In-Ga-Zn oxide (amorphous, 5:1:6 metal atomic ratio), Zn atom (bonded to 5 O; 3.86 Å from the defect) at an O vacancy (charge 0; the missing O was bonded to 3 In and 1 Zn; nearest metals Zn at 1.6 Å, In at 2.1 Å, In at 2.3 Å, In at 2.8 Å and In at 2.9 Å) by HSE06 on r2SCAN geometries (remark: such values missed their lab check; a learned potential made the glass) -> ⁶⁷Zn NMR quadrupolar coupling parameter C_Q 30.4 MHz
bixbyite yttrium sesquioxide, Ca–H defect pair (Ca(Y)–H(i)), charge -1, spin 1/2, on the Y site with 6 O at a mean 2.28 Å, about C1 symmetry, nucleus: O with 4 Y at 2.24 to 2.34 Å and 1 H at 2.54 Å, 2.54 Å from the atom with the most spin, mean of 2 alike by PBEsol on HSE06 geometries (remark: this charge is never the stable one) -> isotropic part of the ¹⁷O hyperfine tensor -9.03 MHz, A_dip(¹⁷O) (A∥ = A_iso + 2A_dip) -7.40 MHz, nuclear quadrupole coupling constant of ¹⁷O -0.85 MHz, integrated spin magnetization in the atom's Voronoi volume 0.046 electrons